Simulation summary

PBEsol predicts that Mn₄FeNi₃ in No. 47 (+2% uniaxial strain along [010], other dimensions held) has a mean nearest-neighbour (NN) spacing of 2.458 angstrom, a shortest Ni–neighbor distance in the first coordination shell of 2.466 angstrom and a largest Ni–ligand distance in the first coordination shell of 2.909 angstrom.